DFT results

At the r2SCAN level, an O atom (bonded to 1 Ga and 2 Zn; 2.77 Å from the defect) at an O vacancy holding two H (charge +2; as one H on metal and a hydroxyl; the missing O was bonded to 3 In and 1 Zn; nearest metals In at 1.8 Å, Zn at 2.0 Å, In at 2.4 Å, In at 2.6 Å and Ga at 3.5 Å) in amorphous-phase InGaZnO₄ (remark: not checked against measurements; a learned potential made the glass; includes a lasting rearrangement of the glass; without the cell's charged background, about 0.2 eV higher per unit of positive charge; with the core hole its sign may differ) shows a ΔEB(O 1s, initial state) with respect to the pristine-film O average of 0.60 eV and a defect-induced initial-state shift in the O 1s binding energy of the same atom of 0.23 eV.